First-principles data

1. Ru5Rh7 (P2/m, no. 10), Pd on the Rh site (next to 5 Rh and 7 Ru), 1 in 14: hybrid DFT (HSE06) substitutional energy 0.44 eV
2. bcc chromium, substitutional Lu, 1 in 32: DFT (LDA) substitutional energy 2.41 eV
3. Ti2InN MAX phase, Zr on the Ti site, 1 in 16: DFT (PBEsol) substitutional energy 0.27 eV
4. In3GaP2Sb2 (P1, no. 1), Zn on the Ga site, 1 in 4: DFT (r2SCAN) substitutional energy 0.31 eV
5. CoNi2Ga6 (P-3m1, no. 164), Fe on the Ni site, 1 in 8: r2SCAN+rVV10 substitutional energy 1.20 eV
6. Zr4PtGa (I422), Y substituting for Zr, 1 in 16: DFT (PBEsol) substitutional energy 0.41 eV
7. BC8 silicon, substitutional Pb, 1 in 64: PET-OMat-S (machine-learned potential) substitutional energy 1.32 eV
8. zirconium germanate (C2/c, no. 15), Si on the Ge site, 1 in 4: hybrid DFT (HSE06) (remark: doubtful: it includes the strain energy of another functional's geometry) substitutional energy -3.13 eV